Crystal  Space group  Case  Method  Remark  Result
surface step Ir(CH$_{2}$CHCH$_{2}$)* + H* → Ir* + CH$_{3}$CHCH$_{2}$* on an Ir(111) surface  -  -  r²SCAN+rVV10//rev-vdW-DF2  this method puts whole depositions too far uphill  reaction energy (each species adsorbed separately) 1.06 eV
wurtzite ZnO  P63mc  Ag on Zn's site, net spin 2 μB at charge +1 and 1 μB at charge 0  DFT-r2SCAN  one charge would lose its carrier to a band  mass-weighted displacement ΔQ between the charge states (+1/0) 4.44 amu^½ Å; largest displacement of an atom between the charge states (+1/0) 0.33 Å
a free-standing (001) film of 6 cation layers cut from β (C2/m) Ga2O3  -  indexed on a 12.2 × 3.0 × 5.8 Å cell, at -2% biaxial strain, bare  r²SCAN on r²SCAN+rVV10 geometries  not checked against measurements  surface energy (mean of both faces, relative to the equally strained crystal) 1.75 J/m²; energy relative to the bulk β (C2/m) phase without strain 354.3 meV per cation; energy of the equally strained crystal that it was cut from relative to the bulk β (C2/m) phase without strain 28.1 meV per cation; magnitude of the difference between its faces' vacuum levels 0.00 eV
adsorbed BHCl$_{2}$ on Ru(0001)  -  -  rev-vdW-DF2  this method missed its lab check  adsorption energy (negative if bound) -2.15 eV; formation energy (against HCl(g), BH3(g) and H2(g)) -3.93 eV
low-density a-InGaZnO$_{4}$ model with ρ = 5.53 g·cm⁻³  -  O atom (bonded to 2 In, 1 Ga and 1 Zn; 2.60 Å from the defect) at interstitial H (charge -1; as a hydroxyl; nearest metals Zn at 2.4 Å, Ga at 2.4 Å, Ga at 2.5 Å, Ga at 2.6 Å and In at 2.7 Å)  HSE06 on r²SCAN geometries  such values missed their lab check; a learned potential made the glass; metals trap two of the electrons, and in HSE06 such forms are almost never as stable as charge +1; includes a lasting rearrangement of the glass  quadrupole coupling C_Q of ¹⁷O 4.18 MHz
polar orthorhombic hafnium oxide  Pca2$_{1}$  vanadium interstitial, in the most stable geometry along its diffusion pathway  DFT-PBEsol  depends on the cell's size; the supercell may bias an open shell's anisotropy; not checked against measurements  lowest principal value of the elastic dipole (positive if it expands the crystal) (charge +2, Fermi level at the valence band top) 15.9 eV; middle principal value of the elastic dipole (positive if it expands the crystal) (charge +2, Fermi level at the valence band top) 18.8 eV; highest principal value of the elastic dipole (positive if it expands the crystal) (charge +2, Fermi level at the valence band top) 32.6 eV
the aqueous cleavage of the Si-Si bond of SiH2(OH)-SiF3 (a cluster model of silicon) by water  -  3 further explicit waters, in pure water, associative path  DLPNO-CCSD(T)/CBS//B3LYP-D4 plus ωB97M-V/SMD solvation  this method missed its lab check; in ωB97M-V/SMD it lies below a neighboring minimum, so is no barrier from that side; the vibrations don't confirm a saddle  Gibbs energy of the first transition state relative to the separated reactants (Si-O forms, 25 °C) 24.5 kJ/mol
α-cristobalite SiO2(101) with 4.9 single silanols per nm²  -  reaction O-Hf(C5H5)(NMe2)2* + NH3 → O-Hf(C5H5)(NH2)(NMe2)* + HNMe2 (co-reactant's ligand exchange; following O-H* + HfCp(NMe2)3 → O-Hf(C5H5)(NMe2)2* + HNMe2; the grafted Hf is bonded to one O of the surface), 1.63 nm² cell  r²SCAN+rVV10  other bonds change too  zero-point correction to the reaction energy (from the separated reactants to the separated products) 0.03 eV
the aqueous cleavage of the Si-N bond of SiF3-N(SiH3)2 (a cluster model of silicon nitride) by F⁻ with NH4⁺  -  3 further explicit waters, etchant at 1 mol/L, its parts already together, associative path  ωB97M-V/C-PCM//B3LYP-D4  this method missed its lab check  Gibbs energy of the fourth transition state relative to the separated reactants (2 H transfers, 25 °C) -2.1 kJ/mol; Gibbs energy of the fourth intermediate relative to the separated reactants (adduct, 25 °C) -35.4 kJ/mol; Gibbs energy of the fifth transition state relative to the separated reactants (Si-N breaks, 25 °C) -28.2 kJ/mol; Gibbs energy of the product complex relative to the separated reactants (25 °C) -51.1 kJ/mol
zinc-blende gallium arsenide  -  substitutional Ba impurity at the Ga site, off-centre Ba configuration, q = -1, n$_{def}$ = 1 × 10^20 cm^-3, phonon–electron scattering omitted  r²SCAN + T-matrix and Boltzmann transport  this method missed its lab check on dopants that give free carriers; rough, as an atom is too loosely held to be harmonic  mean phonon-defect scattering rate from the mass change alone (0.5 THz) 0.011 ns⁻¹; mean phonon-defect scattering rate from the mass change alone (1 THz) 0.26 ns⁻¹; mean phonon-defect scattering rate from the mass change alone (1.5 THz) 3.2 ns⁻¹; mean phonon-defect scattering rate from the mass change alone (2 THz) 29 ns⁻¹; mean phonon-defect scattering rate from the mass change alone (3 THz) 15 ns⁻¹; mean phonon-defect scattering rate from the mass change alone (4 THz) 3.8 ns⁻¹
amorphous Ga-Zn oxide (Ga:Zn = 5:1)  -  O atom (bonded to 1 Ga and 2 Zn; to 2 Ga and 2 Zn without the defect; 2.58 Å from the defect) at an O vacancy holding one H (charge +1; as H on metal; the missing O was bonded to 2 Ga and 2 Zn; nearest metals Ga at 1.9 Å, Zn at 2.0 Å, Zn at 2.3 Å, Ga at 2.4 Å and Ga at 3.2 Å)  HSE06 on r²SCAN geometries  such values missed their lab check; a learned potential made the glass  quadrupole coupling C_Q of ¹⁷O 5.46 MHz
MoO2Cl2 adsorbed on Si(100)-(2×1), with one OH and one H on each dimer, and every OH on the same side of the row  -  coverage 0.85 per nm², intact  rev-vdW-DF2//r²SCAN+rVV10  not checked against measurements; at best metastable, as a reacted form is lower in r2SCAN+rVV10  adsorption energy (negative if bound) -0.83 eV
bare (0001) surface of α-Al$_{2}$O$_{3}$  -  Cl atom (in CH3Cl2Si; bonded to Si) of reacted SiMeCl3 (split into CH3Cl2Si (on Al and O) and Cl (on Al)), coverage = 0.73/nm2  HSE06 ΔSCF on r²SCAN+rVV10 geometries  not checked against measurements; other products may be lower  core-level Cl 2p3/2 binding-energy shift (relative to Cl bonded to Si in gaseous SiMeCl3) -1.38 eV
antipolar orthorhombic (Pbca) ZrO$_{2}$ doped with 9.38 cat.% Sr, charge-compensated by oxygen vacancies on 4.69% of the O sites  -  cell and ions relaxed to zero stress, single Zr$_{29}$Sr$_{3}$O$_{61}$ SQS cell  r²SCAN+rVV10  -  mean Bader charge of Sr 1.60 e; mean Bader charge of Zr 2.67 e; mean Bader charge of O -1.35 e
Ru in place of one Al atom in the top plane of the Al/Co-terminated CoAl(110) surface  -  -  r²SCAN+rVV10 on rescaled rev-vdW-DF2 geometries  the same calculation in rev-vdW-DF2 missed its lab check on pure metals; the slab may have a lower magnetic state; magnetic, but relaxed without spin  substitution energy (Ru taken from solid Ru, Al returned to solid Al) 2.31 eV
an isolated pair of neutral Mg and Bi atoms  -  lowest electronic state found, classical scattering by the repulsive part of the potential, by centre-of-mass energy  scalar-relativistic PBE0  not checked against measurements  momentum-transfer cross section (at 100 eV) 4.17 Å²; momentum-transfer cross section (at 300 eV) 2.53 Å²; momentum-transfer cross section (at 1000 eV) 1.30 Å²; momentum-transfer cross section (at 3000 eV) 0.644 Å²
decomposition SiClI* → SiI* + Cl* over Si-terminated IrSi(011), indexed with b < a < c  -  -  harmonic transition-state theory on rev-vdW-DF2  this method missed its lab check on barriers; an adsorbate has partly split  log10 of the backward rate constant in s⁻¹ (300 °C, per site at unit coverages) 8.6
monoclinic zirconia  -  Na interstitial  r²SCAN with HSE06 band edges + a polaron self-interaction correction  a lower state may be missing; such peaks were too low in GaN  emission peak if radiative (hole capture at charge 0) 3.92 eV
Ni$_{2}$Al$_{3}$  P$\bar{3}$m1  0.2 at.% Al-rich  PBEsol + dilute-defect thermodynamics  the same calculation in r2SCAN missed its lab check on diffusion in compounds  effective activation energy at 300 °C of diffusion by the Al vacancy, formation plus migration (along c) 4.10 eV; effective activation energy at 300 °C of diffusion by the Ni vacancy, formation plus migration (along c) 3.02 eV
Hf–O bond scission in Hf(OH)$_{3}$-OHf(OH)$_{3}$, a molecular model of HfO$_{2}$, via acidic hydrolysis with H$_{3}$O⁺ in water  -  no further explicit waters, etchant at 1 mol/L, hydrolysis  PBE0-D3(BJ)/SMD//B3LYP-D4  this method missed its lab check; the metal has fewer neighbors than in many solids, so may react far more easily than its film; the metal may hold too few waters; with so few waters the separated reactants lie too high, so the etchant seems too reactive; ωB97M-V's barriers on metals are below measured ones; forms with a further bridge, which can be much lower, were left out  Gibbs energy barrier at 25 °C (largest rise from the reactants or any minimum reached first) 59.7 kJ/mol; log10 of the Eyring rate per bond in s⁻¹ (25 °C, 1 mol/L of etchant) 2.3
gas-phase DEA channel PtO(OH)$_{2}$ + e⁻ → PtO(OH)⁻ + OH  -  -  PBE0-D3(BJ)//ωB97X-D3(BJ)  not checked against measurements  thermochemical threshold energy at 0 K -0.59 eV
CCN adsorbed on NiSi(111) exposing both Ni and Si atoms  -  -  rev-vdW-DF2  -  shortest bond from adsorbate C to surface Si 1.85 Å; shortest bond from adsorbate C to surface Ni 2.12 Å; shortest bond from adsorbate N to surface Si 1.75 Å; shortest bond from adsorbate N to surface Ni 1.99 Å; C-C bond length within the adsorbate 1.42 Å; C-N bond length within the adsorbate 1.36 Å
anatase cell of 8 TiO$_{2}$ units with 4 of its titanium atoms replaced by tellurium  -  one SQS supercell relaxed to zero stress, P1 symmetry, parent anatase axes, a ≤ b, clamped single-domain response at 0 K  DFT-PBEsol  the same calculation in r2SCAN+rVV10 missed its lab check; the anatase cell is partly reconstructed; functionals give different forms of the anatase cell; the cell is polar, so this may be a frozen ferroelectric's response  lowest principal static permittivity 22.4; middle principal static permittivity 26.0; highest principal static permittivity 46.3
dissociation of gaseous MnCl(CO)$_{4}$ into MnCl(CO)$_{3}$ and CO  -  -  PBE0-D3(BJ)//ωB97X-D3(BJ)  not checked against measurements  bond dissociation energy at 0 K 1.05 eV